InGaZnO4 (amorphous, low density, 5.53 g/cm³), O atom (bonded to 3 In and 1 Zn at 2.03 to 2.21 Å), no defects, quench #2 by LAK on r2SCAN geometries (remark: such values missed their lab check; a learned potential made the glass) => quadrupole coupling C_Q of ¹⁷O 2.29 MHz
amorphous In-Ga-Zn oxide (In:Ga:Zn = 1:3:6), O atom (bonded to 1 In, 1 Ga and 2 Zn at 1.90 to 2.19 Å), defect-free, quenched sample 1 by HSE06 on r2SCAN geometries (remark: such values missed their lab check; a learned potential made the glass) => quadrupole coupling C_Q of ¹⁷O 1.55 MHz
a-In–Ga–Zn–O with cation ratio In:Ga:Zn = 10:1:1, O atom (of a hydroxyl; neighbours In at 2.08 Å (which has 5 O), In at 2.12 Å (5 O); H at 1.008 Å; 1.01 Å from the defect) at interstitial H (charge -1; as a hydroxyl; nearest metals In at 2.6 Å, In at 2.6 Å, In at 2.8 Å, In at 2.9 Å and In at 3.0 Å) by r²SCAN (remark: such values missed their lab check; a learned potential made the glass; it may ionize in a larger cell; metals trap two of the electrons, and in HSE06 such forms are almost never as stable as charge +1; includes a lasting rearrangement of the glass) => quadrupole coupling C_Q of ¹⁷O 5.57 MHz, field-gradient asymmetry η 0.71
amorphous In-Ga-Zn oxide (In:Ga:Zn = 2:1:1), O atom (bonded to 1 In, 1 Ga and 1 Zn; to 1 In, 1 Ga and 2 Zn without the defect; 2.65 Å from the defect) at an O vacancy holding two H (charge 0; as two H on metals; the missing O was bonded to 1 In, 1 Ga and 1 Zn; nearest metals Zn at 1.5 Å, Ga at 2.0 Å, In at 2.2 Å, Ga at 2.8 Å and Zn at 3.7 Å) by r²SCAN (remark: such values missed their lab check; a learned potential made the glass) => quadrupole coupling C_Q of ¹⁷O 4.12 MHz, field-gradient asymmetry η 0.18
a-In–Ga–Zn–O with cation ratio In:Ga:Zn = 2:1:2, O atom (bonded to 3 In; 2.94 Å from the defect) at interstitial H (charge -1; as H on metal; nearest metals Zn at 1.6 Å, Ga at 1.8 Å, In at 3.0 Å, Zn at 3.5 Å and In at 3.5 Å) by r²SCAN (remark: such values missed their lab check; a learned potential made the glass; usually not the lowest form at this charge; includes a lasting rearrangement of the glass) => quadrupole coupling C_Q of ¹⁷O 5.56 MHz, field-gradient asymmetry η 0.25
amorphous In-Zn oxide (In:Zn = 1:1), O atom (bonded to 2 In and 2 Zn; 3.30 Å from the defect) at an O vacancy holding one H (charge +1; as H on metal; the missing O was bonded to 1 In and 3 Zn; nearest metals Zn at 1.9 Å, Zn at 2.0 Å, Zn at 2.1 Å, Zn at 2.7 Å and In at 3.0 Å) by HSE06 on r2SCAN geometries (remark: such values missed their lab check; a learned potential made the glass; includes a lasting rearrangement of the glass) => quadrupole coupling C_Q of ¹⁷O 2.57 MHz